Computed values

When thermal ALD of Ru on Ru(0001) from Ru(MeCp)2, then HI, then H2 (doses: 10 Pa for 2 s then 100 Pa for 10 s then 100 Pa for 10 s, with 5 s purges) is calculated with a mean-field microkinetic model on rev-vdW-DF2 (worse than guessing on published processes) (remark: this model missed its lab check; the model has no sink for the precursor's carbon, so any that stays limits growth; no growth of Ru, with solid C favoured; that may be false, as this functional puts deposition too far uphill), the net Ru loading per cycle at T = 100 °C is 0.00 atoms/nm², the net Ru loading per cycle at T = 200 °C is 0.00 atoms/nm², the net Ru loading per cycle at T = 300 °C is 0.00 atoms/nm² and the net Ru loading per cycle at T = 400 °C is 0.096 atoms/nm².